compound  symmetry  system  method  result
trigonal Cu₂Pt₄Se₃S₃  No. 156  fixed Pt₄Ag₂Se₃S₃ cell  r2SCAN  average nearest-neighbor distance 2.437 Å; mean bond length between the Cu site and its 6 nearest neighbours 2.867 Å
orthorhombic PbZnKCs  No. 40  -  PBEsol  crystal density 4.659 g cm⁻³; average nearest-neighbor distance 3.221 Å; lattice constant a 6.747 Å; b-axis lattice constant 8.232 Å; length of lattice vector c 11.41 Å; mean bond length between the Zn site and its 2 nearest neighbours 2.656 Å